First-principles data

DFT-PBEsol predicts that PbSn₄SeTe₄ [I4mm] has a lowest q = 0 optical phonon frequency ν_opt (minus sign if imaginary) of -55.54 cm-1. DFT-PBEsol predicts that BaSn₂Te₃ [P-3m1] has a lowest q = 0 optical phonon frequency ν_opt (minus sign if imaginary) of 41.32 cm-1. DFT-PBEsol gives LaNiO3 [Imma] a lowest q = 0 optical phonon frequency ν_opt (minus sign if imaginary) of 81.25 cm-1. SevenNet-0 (machine-learned potential) predicts that InGa5P5Sb [P3m1] (+2.4% biaxial strain in the (0001) plane) has a lowest q = 0 optical phonon frequency ν_opt (minus sign if imaginary) of 29.02 cm-1. DFT-PBEsol gives CrB [Cmcm] (sheared by +2.25% between the [001] and [010] axes) a lowest q = 0 optical phonon frequency ν_opt (minus sign if imaginary) of 284.6 cm-1. DFT-PBEsol predicts that MgCd₂Sn₂Te₅ [I-4m2] has a lowest q = 0 optical phonon frequency ν_opt (minus sign if imaginary) of -30.66 cm-1. DFT-PBEsol gives VRhZn [P4/nmm] (-3% biaxial strain in (001), no Poisson relaxation) a lowest q = 0 optical phonon frequency ν_opt (minus sign if imaginary) of 100.2 cm-1. DFT-r2SCAN predicts that Pt2Te [P63/mmc] has a lowest q = 0 optical phonon frequency ν_opt (minus sign if imaginary) of 51.87 cm-1.